Simulation summary

Compound & Symmetry & Case & Theory & B$_0$ [GPa] & experimental value \\
\hline
ordered Sr$_{0.5}$Ca$_{0.5}$SnO$_3$ & Pmn2$_1$ & - & SevenNet-0 (machine-learned potential) & 144 & - \\
MgAlAsSe & R3m & - & r²SCAN & 61 & - \\
FePt$_2$Ni$_8$ & C2/m & - & SevenNet-0 (machine-learned potential) & 230 & - \\
PbSiOSe$_2$ & P2$_1$2$_1$2$_1$ & - & HSE & 33 & - \\
RuCuP & F-43m & - & PET-OMat-S (machine-learned potential) & 191 & - \\
PdNi$_5$ & C2/m & - & MACE-MPA-0 (machine-learned potential) & 201 & - \\
Zn6S5Te & C2 & - & PET-OMat-S+D3(BJ) (machine-learned potential) & 70 & - \\
ordered TaPdGe$_{0.5}$Si$_{0.5}$ & Pmc2$_1$ & - & GGA-PBEsol & 213 & - \\
Sr2AsBr & R-3m & - & r²SCAN & 30 & - \\
Sc$_2$NbMo$_3$ & R$\bar{3}$m & - & r²SCAN & 154 & - \\
Sc$_5$FePd$_4$ & P4/mmm & - & r²SCAN & 122 & - \\
indium monotelluride & Fm$\bar{3}$m & at 1.5 GPa & GGA-PBEsol & 57 & InTe (6-coordinate, Fm-3m) at ambient pressure: bulk modulus = 69.7 GPa \\
Na$_2$TiWN$_4$ & I$\bar{4}$ & - & PBEsol0+SOC & 76 & - \\
K$_2$Li$_2$HfS$_4$ & C2/m & - & HSE & 39 & - \\
Fe$_3$As & Pm$\bar{3}$m & - & MACE-MPA-0 (machine-learned potential) & 125 & - \\
IrAg7 & Fm-3m & - & GGA-PBEsol & 142 & - \\